Simulation summary

Calculations on an In atom (bonded to 5 O at 2.04 to 2.60 Å) in amorphous InGaZnO$_{4}$ (a-InGaZnO$_{4}$) (defect-free, quenched sample 7) with r²SCAN with semicore states (remark: such values missed their lab check, which had only other elements; a learned potential made the glass) yield a ¹¹⁵In nuclear quadrupole coupling constant (C_Q) of -323 MHz.